According to ωB97M-V//r2SCAN+rVV10, (cyclopentadienyl)trimethoxohafnium adsorbed on a full inhibitor layer of (dimethylamino)trimethylsilane (bound by SiMe3(NMe2) + H* → SiC3H9* + C2H7N; 2.5 per nm²) on amorphous HfO2 with 6.7 OH per nm² (1.19 nm² cell) (remark: not checked against measurements; one patch of a glass that a learned potential made) has an E_ads of the molecule (negative = bound) of -1.02 eV.
At the rev-vdW-DF2//r2SCAN+rVV10 level, bis(acetylacetonato)dicarbonylruthenium adsorbed on a full inhibitor layer of butanethiol (bound by BuSH → C4H9S* + ½ H2; 5.6 per nm²) on clean TiN (100) facet (surface cell area 1.78 nm²) (remark: not checked against measurements; the reference layer relaxed to a lower form) shows an E_ads of the molecule (negative = bound) of -0.40 eV.